DFT results

With r2SCAN ΔSCF on r2SCAN+rVV10 geometries, we obtain for a C atom (in CH3AlClO3; bonded to 2 H, O and Al) of the adsorbed product of the step O-AlMeCl* + O3 → O-AlCl(CH2-OOOH)* (earlier: AlMe2Cl monomer binds at O-H and loses Me as CH4) on α-cristobalite SiO2 (101) with silanol number α_OH = 4.9 nm⁻² (single silanols) (adsorption density 0.61 nm⁻²) (remark: its lab check passed, but had no case like this; the product may have lower forms) a C 1s core-level binding energy (CLBE, from the surface's pre-adsorption vacuum level, aligned to one measured peak) of 291.03 eV.
With optB88-vdW//rev-vdW-DF2, we obtain for H2O* → OH* + H* on Ir(111) at a MeCp precoverage of 1.9 nm⁻² (A = 1.61 nm²) (remark: the same calculation in rev-vdW-DF2 missed its lab check on clean surfaces' barriers; it binds differently on the clean surface; the clean surface's cell may differ in width) a transition-state energy relative to that on the clean surface, both referenced to the gas phase of 0.00 eV.
With PBEsol on HSE06 geometries, we obtain for ruthenium on the silicon site (Ru_Si) in β-SiC (3C polytype, charge +1, spin 1/2, about D2d symmetry, nucleus: Si with 4 C at 1.88 to 1.92 Å, 3.11 Å from the atom with the most spin, mean of 4 alike) a spin-up minus spin-down electron count in the atom's Voronoi cell of 0.021 electrons.
Calculations on an isolated Ru adatom on clean anatase TiO2(101) with rev-vdW-DF2 (remark: the same calculation in r2SCAN+rVV10 missed its lab check on barriers; the search for paths was incomplete; a saddle lies slightly off the traced path; it lies within the top layers, so is no ordinary adatom; assumes that the spin changes freely along the path) yield a hopping barrier along the easiest diffusion direction of 1.417 eV and a second-lowest directional hopping barrier for surface diffusion of 1.865 eV.
With BEEF-vdW on rev-vdW-DF2 geometries, we obtain for an ordered monolayer of the sulfonic acid C6H6O3S (R-SO3H → RSO3* + H*, R = phenyl, H* on a surface anion) on pristine GaN(10-10) (1-molecule cell, 3.04 molecules/nm²) (remark: this kind of calculation missed its lab check; such changes were mostly too negative) a WF shift vs. uncoated substrate (flat-band vacuum-level step) of -1.12 eV.
Calculations on the recoil ejection of HfF3 from the surface of fluorinated monoclinic HfO2(001), with 7.6 bridging F per nm², then modified (O replaced by 2 F: 0.9 per nm²) (kick along the outward normal to the group HfF3 as a whole with ligands that it shared with its neighbours, which has 4 Hf-O and 3 F-Hf bonds to the surface and whose Hf lies 2.30 Å below the highest atom, 1.06 nm² cell at 0 K, one trajectory after a recoil of 23.94 eV, the departing fragment being the kicked atoms with any ligands that hung on them, less any that have broken away) with r2SCAN molecular dynamics (remark: may be off, as the trajectory didn't conserve energy well) yield a m_sph of the departing fragment at t = 276.93 fs of 0.02 μB.
Calculations on the reaction NH2(g) + H* → NH3(g) (abstraction by a radical) at a surface C atom on H-terminated diamond(111) (surface supercell of 0.88 nm²) with r2SCAN+rVV10 (remark: not checked against measurements) yield a pre-reaction adsorption energy, negative when bound of -0.19 eV, a net reaction energy including product desorption, from separated reactants to separated products of -0.42 eV, an energy of the adsorbed products relative to the separated reactants, before desorption of -0.65 eV and a product desorption energy of 0.24 eV.
Calculations on Hf(MeCp)2 adsorbed on Si-terminated HfSi(210) (axes b < c < a) with rev-vdW-DF2 (remark: this method missed its lab check) yield a formation energy, ΔE_form, using solid Hf, CH4 gas and H2 gas as references of 9.80 eV.
Calculations on an O vacancy with added H and OH near the interface of SiO2 on Si(001) (model 2) (at a depth of 0.8 Å in the Si from interface 1) with HSE06 (remark: one site in one model; one charge is only metastable; a lower structure may be missing; this method missed its lab check) yield a (+2/0) charge transition level above the Si VBM of -0.41 eV and a (+1/0) charge transition level above the Si VBM of -1.12 eV.
With r2SCAN on r2SCAN+rVV10 geometries, we obtain for a substrate-free ZrO2 film with a thickness of 6 cation layers, cut parallel to the (001) plane of the polar Pca21 crystal (polar axis ∥ c, per 1×2 cell of 53 Å²: 2 OH⁻ on the positive face, 2 H⁺ on the negative face, 2 Y-for-Zr substitutions, 1 O vacancy, with Y in the surface cation layer at the positive end of the polarization) (remark: not checked against measurements; includes a lasting rearrangement of the host; sensitive to the arrangement of H) a doping-induced change in the vacuum level difference (positive polar surface minus negative polar surface) of 0.20 eV.
With LAK on r2SCAN geometries, we obtain for an In atom (neighbours O at 2.11, 2.12, 2.13, 2.14 and 2.21 Å; nearest metal In at 3.09 Å; 5.58 Å from the defect) at an O vacancy holding one H (charge 0; as H on metal; the missing O was bonded to 1 Ga and 2 Zn; nearest metals Zn at 1.6 Å, Zn at 2.0 Å, Ga at 2.3 Å, In at 3.1 Å and Ga at 3.4 Å) in amorphous indium gallium zinc oxide with an atomic ratio of In:Ga:Zn = 5:1:3 (remark: not checked against measurements; a learned potential made the glass; it may ionize in a larger cell; the isotropic part lacks core polarization; this form is never the stable one in HSE06) a ¹¹⁵In Fermi contact hyperfine coupling of 263 MHz, a ¹¹⁵In hyperfine coupling tensor principal component (smallest in magnitude) of 237 MHz, a principal hyperfine parameter A_ii of ¹¹⁵In (second largest in magnitude) of 240 MHz and a ¹¹⁵In HFCC (largest-magnitude principal component) of 313 MHz.
With r2SCAN, we obtain for the recoil ejection of N from the surface of β-phase Si3N4(0001) functionalized with 6.0 NH2 nm⁻² and 6.0 NH nm⁻² (N atom 2.10 Å below the topmost atom, with 3 N-Si bonds to the surface, recoil along the outward surface normal, 1.50 nm² cell, 0 K) a mean nitrogen-silicon bond length to the surface before the kick of 1.73 Å, a Bader effective charge of the struck nitrogen atom before momentum transfer of -2.31 e and a mean Bader charge on the bonded Si neighbors before the kick of 3.08 e.
Calculations on an O atom (bonded to 1 In, 1 Ga and 1 Zn; 2.95 Å from the defect) at interstitial H (charge -1; as H on metal; nearest metals In at 1.9 Å, In at 2.1 Å, Ga at 2.8 Å, In at 3.0 Å and Ga at 3.0 Å) in amorphous In-Ga-Zn oxide (In:Ga:Zn = 1:4:1) with HSE06 on r2SCAN geometries (remark: such values missed their lab check; a learned potential made the glass; usually not the lowest form at this charge) yield a ¹⁷O quadrupole coupling constant (C_Q) of 5.87 MHz.
Calculations on Al on Mg's site in MgZnO2 [Pmc21] (an ordered alloy, with the pure elements as reservoirs) with rev-vdW-DF2 with HSE06 band edges (remark: not checked against measurements) yield a formation energy with the Fermi level at midgap of -2.00 eV and an energetically most favorable charge state, Fermi level halfway between VBM and CBM of 1 e.
With DD-RSH-CAM, we obtain for Gd on Zr's site in Pb2ZrTiO6 [R3m] (remark: this charge state isn't settled) a d_NN(Gd–O) at q = +3 of 2.22 Å, an off-centre displacement of the Gd atom at charge +3 of 0.16 Å, a d_NN(Gd–O) at q = +2 of 2.12 Å, an off-centre displacement of the Gd atom at charge +2 of 0.37 Å, a d_NN(Gd–O) at q = -1 of 2.15 Å and an off-centre displacement of the Gd atom at charge -1 of 0.19 Å.
With r2SCAN on HSE06 geometries, we obtain for La on Al's site next to La on Al's site in alpha-Al2O3 [R-3c] (charge +1, spin 1/2, about C1 symmetry, nucleus: O with 3 Al at 1.87 to 1.97 Å and 1 La at 2.64 Å, with the most spin) an oxygen-17 quadrupole coupling constant (QCC) of -5.97 MHz and a spin-up minus spin-down electron count in the atom's Voronoi cell of 0.429 electrons.
With harmonic transition-state theory on rev-vdW-DF2, we obtain for the reaction N2H4* → 2 NH2* on Mo(321) precovered with 2.4 (Cp) per nm² (1.67 nm² cell) (remark: this method missed its lab check on clean surfaces' barriers; the layer has a lower arrangement that the search missed; any barrier to entering the layer is left out) a log10 of the reactive sticking probability at 300 °C, assuming no blocking by the layer of 0.0.
Calculations on the reaction HfH(NH)* → Hf(NH)* + H* on Hf/N-terminated HfN(100) with rev-vdW-DF2 (remark: this method puts whole depositions too far uphill) yield a reaction energy for separately adsorbed reactants and products of 0.77 eV.
Calculations on hexagonal zinc sulfide (ZnS) [P6_3mc, no. 186] (wurtzite phase, under uniaxial tensile stress in the [2-1-10] direction) with HSE06 on r2SCAN geometries (remark: the same calculation in r2SCAN missed its lab check) yield an ideal tensile strength estimated at the r2SCAN peak strain of 11.8 GPa.
Calculations on an In atom (bonded to 6 O; 3.73 Å from the defect) at an O vacancy holding one H (charge +1; as H on metal; the missing O was bonded to 4 In; nearest metals In at 2.1 Å, In at 2.2 Å, In at 2.6 Å, In at 2.6 Å and In at 3.7 Å) in amorphous indium gallium zinc oxide with an atomic ratio of In:Ga:Zn = 3:1:1 with r2SCAN (remark: not checked against measurements; a learned potential made the glass; without the cell's charged background, about 0.2 eV higher per unit of positive charge; with the core hole its sign may differ) yield an initial-state In 1s core-level binding energy shift relative to the In average in the defect-free film of 0.19 eV and a defect-induced initial-state shift in the In 1s binding energy of the same atom of 0.13 eV.
Calculations on monolayer HfS2 on a polar monolayer of CuInP2Se6 (√3×√3 on 1×1 cells, rotated by 30°, the polar layer strained to fit, the polar layer's dipole towards HfS2, which lies on its side with the Cu) with r2SCAN+rVV10 (remark: not checked against measurements) yield a VBM energy difference ΔE_VBM (HfS2 minus polar layer) of -1.195 eV, an E_VBM(HfS2) − E_vac(below the polar layer) of -7.011 eV, a CBO (HfS2 CBM minus polar-layer CBM) of -1.122 eV and an E_CBM(HfS2) − E_vac(below the polar layer) of -5.390 eV.
Calculations on the reactant complex of the gas-phase reaction Hf(CH3O)3Cp + SiH(OSiH3)3 → HfH(CH3O)2Cp + Si(OCH3)(OSiH3)3 (singlet; second reactant: a molecular model of a hydride; surface modeled: silica) with ωB97X-D3(BJ) yield a length of the Hf–O bond that is cleaved in the reaction of 2.14 Å, a bond order (Mayer) of the Hf–O bond broken on going from reactants to products of 0.50, a length of the Si–H bond that is cleaved in the reaction of 1.49 Å, a bond order (Mayer) of the Si–H bond broken on going from reactants to products of 0.99, a hafnium–hydrogen distance for the bond that the reaction forms of 4.10 Å and a Mayer bond order for the hafnium–hydrogen bond established in the course of the reaction of 0.00.
Calculations on a Ni atom (in C5H5Ni; bonded to 5 C, and to N of the surface) of reacted NiCp2 (split into C5H5Ni (on N) and C5H5 (on Ti)) on clean TiN(100) surface (adsorption density 0.86 nm⁻²) with r2SCAN+rVV10 (remark: other products may be lower) yield a length of the shortest nickel–carbon bond of 2.11 Å, a max. Ni-C bond distance of 2.13 Å, a Ni–N(surf) bond length of 1.81 Å and a vertical position with respect to the top non-H surface atom prior to adsorption of 1.7 Å.
With PBEsol + Landauer transport, we obtain for F at the Σ17 (530)[001] symmetric tilt grain boundary in bcc W (substituting for W, 3.42 solute atoms per nm²) (remark: the same calculation in r2SCAN missed its lab check on pure metals' clean boundaries; the solute changed the boundary's structure; may not be converged) an excess specific resistance relative to the clean boundary of -0.1 fΩ m², an area-normalized resistance of 1.30 fΩ m², a ⟨R⟩, average electron reflection probability of 54.5 % and a conductance per area from the Landauer formula of 0.4189 ×10¹⁵ S/m².